formula  space group  functional  result
ordered AlP0.25As0.75  P-4m2  PET-OMat-S (machine-learned potential)  second-order elastic constant C44 52.83 GPa; VRH Poisson's ratio 0.257; estimated Vickers hardness (empirical correlation) 6.215 GPa; polycrystalline longitudinal sound velocity 6.170 km s⁻¹; transverse sound velocity vt of the polycrystalline aggregate 3.529 km s⁻¹; elastic-constant Debye temperature TD 411.4 K
PdMo2V3  P4/mmm  PET-MAD-S 1.6 (machine-learned potential)  second-order elastic constant C44 83.06 GPa; VRH Poisson's ratio 0.299; polycrystalline longitudinal sound velocity 5.824 km s⁻¹; transverse sound velocity vt of the polycrystalline aggregate 3.121 km s⁻¹; elastic-constant Debye temperature TD 426.9 K
Cu3Ni2Mg  P6/mmm  DFT-HSE06  second-order elastic constant C44 52.13 GPa; VRH Poisson's ratio 0.292; polycrystalline longitudinal sound velocity 5.300 km s⁻¹; transverse sound velocity vt of the polycrystalline aggregate 2.871 km s⁻¹; elastic-constant Debye temperature TD 402.0 K
CoSnGe  F-43m  AM05  second-order elastic constant C44 31.04 GPa; VRH Poisson's ratio 0.360; polycrystalline longitudinal sound velocity 4.571 km s⁻¹; transverse sound velocity vt of the polycrystalline aggregate 2.136 km s⁻¹; elastic-constant Debye temperature TD 279.6 K
Zn6HgCdTe8  P3m1  PET-MAD-S 1.6 (machine-learned potential)  second-order elastic constant C44 17.14 GPa; VRH Poisson's ratio 0.300; polycrystalline longitudinal sound velocity 3.471 km s⁻¹; transverse sound velocity vt of the polycrystalline aggregate 1.856 km s⁻¹; elastic-constant Debye temperature TD 198.3 K
PbCdSb2  I-42d  MACE-MPA-0 (machine-learned potential)  second-order elastic constant C44 15.90 GPa; frequency of the highest optical mode at Γ in the computed cell 155.4 cm-1; VRH Poisson's ratio 0.383; polycrystalline longitudinal sound velocity 2.918 km s⁻¹; transverse sound velocity vt of the polycrystalline aggregate 1.270 km s⁻¹; elastic-constant Debye temperature TD 128.6 K
Sn3SrS4  R-3m  DFT-PBEsol  second-order elastic constant C44 48.88 GPa; VRH Poisson's ratio 0.272; polycrystalline longitudinal sound velocity 4.599 km s⁻¹; transverse sound velocity vt of the polycrystalline aggregate 2.576 km s⁻¹; elastic-constant Debye temperature TD 293.1 K
BiK2CsF6  R3  SevenNet-l3i5 (machine-learned potential)  second-order elastic constant C44 11.38 GPa; frequency of the highest optical mode at Γ in the computed cell 422.2 cm-1; VRH Poisson's ratio 0.303; polycrystalline longitudinal sound velocity 3.069 km s⁻¹; transverse sound velocity vt of the polycrystalline aggregate 1.631 km s⁻¹; elastic-constant Debye temperature TD 193.1 K
In2As2STe5  R3m  DFT (LDA)  second-order elastic constant C44 8.45 GPa; VRH Poisson's ratio 0.350
InCd2AgSe4  I-42m  PET-MAD-S 1.6 (machine-learned potential)  second-order elastic constant C44 17.33 GPa; VRH Poisson's ratio 0.377; polycrystalline longitudinal sound velocity 3.395 km s⁻¹; transverse sound velocity vt of the polycrystalline aggregate 1.510 km s⁻¹; elastic-constant Debye temperature TD 166.2 K
PtRh2Ti3  P4/mmm  PET-MAD-S 1.6 (machine-learned potential)  second-order elastic constant C44 55.85 GPa; VRH Poisson's ratio 0.387; polycrystalline longitudinal sound velocity 4.681 km s⁻¹; transverse sound velocity vt of the polycrystalline aggregate 2.014 km s⁻¹; elastic-constant Debye temperature TD 274.4 K
TiCoGe2Si2  R3m  SevenNet-l3i5 (machine-learned potential)  second-order elastic constant C44 53.30 GPa; VRH Poisson's ratio 0.367; polycrystalline longitudinal sound velocity 5.229 km s⁻¹; transverse sound velocity vt of the polycrystalline aggregate 2.398 km s⁻¹; elastic-constant Debye temperature TD 320.0 K
InCa2CsCl6  R3  MACE-MPA-0 (machine-learned potential)  second-order elastic constant C44 12.44 GPa; VRH Poisson's ratio 0.314; polycrystalline longitudinal sound velocity 3.538 km s⁻¹; transverse sound velocity vt of the polycrystalline aggregate 1.843 km s⁻¹; elastic-constant Debye temperature TD 193.6 K
AlInBSb3  P3m1  MACE-MPA-0 (machine-learned potential)  second-order elastic constant C44 19.16 GPa; VRH Poisson's ratio 0.333; estimated Vickers hardness (empirical correlation) 3.042 GPa; polycrystalline longitudinal sound velocity 3.958 km s⁻¹; transverse sound velocity vt of the polycrystalline aggregate 1.981 km s⁻¹; elastic-constant Debye temperature TD 218.1 K
In2Pd  I4/mcm  PET-OMat-S (machine-learned potential)  second-order elastic constant C44 18.66 GPa; VRH Poisson's ratio 0.398; polycrystalline longitudinal sound velocity 3.280 km s⁻¹; transverse sound velocity vt of the polycrystalline aggregate 1.352 km s⁻¹; elastic-constant Debye temperature TD 164.3 K
SnGa4Sb2Te  I-42m  PET-OMAD-S (machine-learned potential)  second-order elastic constant C44 31.53 GPa; VRH Poisson's ratio 0.275; polycrystalline longitudinal sound velocity 3.754 km s⁻¹; transverse sound velocity vt of the polycrystalline aggregate 2.091 km s⁻¹; elastic-constant Debye temperature TD 225.8 K
Ag2PbSe2  P-3m1  PET-OMAD-S (machine-learned potential)  second-order elastic constant C44 23.79 GPa; VRH Poisson's ratio 0.368; polycrystalline longitudinal sound velocity 3.143 km s⁻¹; transverse sound velocity vt of the polycrystalline aggregate 1.435 km s⁻¹; elastic-constant Debye temperature TD 167.9 K
InNiPdMg  F-43m  DFT-PBEsol  second-order elastic constant C44 74.55 GPa; polarization-averaged intraband plasma energy 7.023 eV; direction-averaged resistivity scaling figure of merit (ρ0λ) 7.921 10⁻¹⁶ Ω m²; VRH Poisson's ratio 0.376
NaScTiPbO6  R3  MACE-MPA-0 (machine-learned potential)  second-order elastic constant C44 51.15 GPa; frequency of the highest optical mode at Γ in the computed cell 661.6 cm-1; mixing energy relative to NaScPb2O6 and NaScTi2O6 in the R3 structure 7.662 meV per atom; VRH Poisson's ratio 0.305; polycrystalline longitudinal sound velocity 6.053 km s⁻¹; transverse sound velocity vt of the polycrystalline aggregate 3.205 km s⁻¹
ordered W0.5Mo0.5Pt  P4/mmm  PET-OMat-S (machine-learned potential)  second-order elastic constant C44 174.2 GPa; VRH Poisson's ratio 0.281; polycrystalline longitudinal sound velocity 5.030 km s⁻¹; transverse sound velocity vt of the polycrystalline aggregate 2.774 km s⁻¹; elastic-constant Debye temperature TD 369.3 K
Mo2ZrSiC4  P3m1  PET-OMat-S (machine-learned potential)  second-order elastic constant C44 67.33 GPa; VRH Poisson's ratio 0.327; polycrystalline longitudinal sound velocity 7.028 km s⁻¹; transverse sound velocity vt of the polycrystalline aggregate 3.562 km s⁻¹; elastic-constant Debye temperature TD 505.3 K
AlIr2TaCa  I-4m2  PET-OMat-S (machine-learned potential)  second-order elastic constant C44 37.51 GPa; VRH Poisson's ratio 0.362; polycrystalline longitudinal sound velocity 4.209 km s⁻¹; transverse sound velocity vt of the polycrystalline aggregate 1.958 km s⁻¹; elastic-constant Debye temperature TD 243.8 K
InScCO  R-3m  SevenNet-0 (machine-learned potential)  second-order elastic constant C44 21.86 GPa; VRH Poisson's ratio 0.332; polycrystalline longitudinal sound velocity 5.478 km s⁻¹; transverse sound velocity vt of the polycrystalline aggregate 2.745 km s⁻¹; elastic-constant Debye temperature TD 378.2 K
PtIrTi4  P4/mmm  MACE-MPA-0 (machine-learned potential)  second-order elastic constant C44 101.8 GPa; VRH Poisson's ratio 0.330; polycrystalline longitudinal sound velocity 5.423 km s⁻¹; transverse sound velocity vt of the polycrystalline aggregate 2.730 km s⁻¹; elastic-constant Debye temperature TD 364.4 K
BAl2P2Sb  P3m1  PET-MAD-S 1.6 (machine-learned potential)  second-order elastic constant C44 43.63 GPa; VRH Poisson's ratio 0.240; estimated Vickers hardness (empirical correlation) 7.931 GPa; polycrystalline longitudinal sound velocity 6.661 km s⁻¹; transverse sound velocity vt of the polycrystalline aggregate 3.894 km s⁻¹; elastic-constant Debye temperature TD 474.8 K
NiSrCl6  R-3m  PET-MAD-S 1.6 (machine-learned potential)  second-order elastic constant C44 25.77 GPa; VRH Poisson's ratio 0.290; polycrystalline longitudinal sound velocity 3.239 km s⁻¹; transverse sound velocity vt of the polycrystalline aggregate 1.761 km s⁻¹; elastic-constant Debye temperature TD 202.2 K
LiAgZnBr4  I-4  optB88-vdW  second-order elastic constant C44 7.41 GPa; frequency of the highest optical mode at Γ in the computed cell 306.7 cm-1; mixing energy relative to Ag2ZnBr4 and Li2ZnBr4 in the I-4 structure 5.089 meV per atom; VRH Poisson's ratio 0.371; polycrystalline longitudinal sound velocity 2.517 km s⁻¹; transverse sound velocity vt of the polycrystalline aggregate 1.139 km s⁻¹
In3Al2P3Sb2  R3m  PET-OMat-S+D3(BJ) (machine-learned potential)  second-order elastic constant C44 23.89 GPa; VRH Poisson's ratio 0.300; estimated Vickers hardness (empirical correlation) 4.003 GPa; polycrystalline longitudinal sound velocity 4.517 km s⁻¹; transverse sound velocity vt of the polycrystalline aggregate 2.412 km s⁻¹; elastic-constant Debye temperature TD 268.1 K
Co3PdSi4  R3  PET-OMAD-S (machine-learned potential)  second-order elastic constant C44 84.78 GPa; VRH Poisson's ratio 0.316; polycrystalline longitudinal sound velocity 6.793 km s⁻¹; transverse sound velocity vt of the polycrystalline aggregate 3.525 km s⁻¹; elastic-constant Debye temperature TD 522.9 K
Cu2ZrYGe2  P-6m2  PET-MAD-S 1.6 (machine-learned potential)  second-order elastic constant C44 64.86 GPa; VRH Poisson's ratio 0.279; polycrystalline longitudinal sound velocity 5.244 km s⁻¹; transverse sound velocity vt of the polycrystalline aggregate 2.902 km s⁻¹; elastic-constant Debye temperature TD 367.7 K
AgTaCl6  R-3  PET-OMAD-S+D3(BJ) (machine-learned potential)  second-order elastic constant C44 14.11 GPa; VRH Poisson's ratio 0.289; polycrystalline longitudinal sound velocity 3.188 km s⁻¹; transverse sound velocity vt of the polycrystalline aggregate 1.736 km s⁻¹; elastic-constant Debye temperature TD 203.9 K
Sr3SeTe2  P-3m1  PET-OMAD-S (machine-learned potential)  second-order elastic constant C44 31.03 GPa; VRH Poisson's ratio 0.246; polycrystalline longitudinal sound velocity 3.715 km s⁻¹; transverse sound velocity vt of the polycrystalline aggregate 2.157 km s⁻¹; elastic-constant Debye temperature TD 220.3 K